DFT results

Compound  Symmetry  Theory  Density of states N(E) averaged over approximately EF ± 0.4 eV [states/eV per atom]
ordered InTa0.5Nb0.5N2  No. 187  LAK  0.042